Task: estimate the r2SCAN meta-GGA result for IrPd₃Ga₄ in R3.
Answer: CIELAB lightness L* 75, a* value -2, CIELAB b* 0.00 and C*ab 2

Task: estimate the r2SCAN meta-GGA result for PtAg₂Zn₅ in I4/mmm.
Answer: CIELAB lightness L* 85, a* value 2, CIELAB b* 8 and C*ab 9

Q: What does r2SCAN meta-GGA give for NbFeAl₂ in P4/mmm?
A: The CIELAB lightness L* is 75, the a* value is 4, the CIELAB b* is -1 and the C*ab is 4.

Q: What does r2SCAN meta-GGA give for NbAl in P4/mmm?
A: The CIELAB lightness L* is 78, the a* value is 1, the CIELAB b* is 8 and the C*ab is 9.

Task: estimate the r²SCAN+rVV10 result for Rb₈PaO₆ in R-3.
Answer: CIELAB lightness L* 39, a* value -10, CIELAB b* -4 and C*ab 11

Task: estimate the r2SCAN meta-GGA result for Nb2NiSi2 in C2/m.
Answer: CIELAB lightness L* 77, a* value 0.00, CIELAB b* 4 and C*ab 4

Task: estimate the r2SCAN meta-GGA result for Zr₅GaBi₃ in P6₃/mcm.
Answer: CIELAB lightness L* 76, a* value 3, CIELAB b* 4 and C*ab 5

Task: estimate the r2SCAN meta-GGA result for V₂CoNiIr₂Al₂ in P-4m2.
Answer: CIELAB lightness L* 75, a* value 1, CIELAB b* -7 and C*ab 7

Q: What does r2SCAN meta-GGA give for La₂MgZn₄In₃ in P-4m2?
A: The CIELAB lightness L* is 79, the a* value is 0.00, the CIELAB b* is 0.00 and the C*ab is 0.00.

Q: What does r2SCAN meta-GGA give for Hf₃Ag₂In₃ in Immm?
A: The CIELAB lightness L* is 78, the a* value is 1, the CIELAB b* is 1 and the C*ab is 1.

Q: What does r2SCAN meta-GGA give for Sr₂Cu₄SnAs₃ in P-4m2?
A: The CIELAB lightness L* is 64, the a* value is 5, the CIELAB b* is -7 and the C*ab is 9.

Q: What does r2SCAN meta-GGA give for CoIrSi in P4/nmm?
A: The CIELAB lightness L* is 78, the a* value is 1, the CIELAB b* is 3 and the C*ab is 3.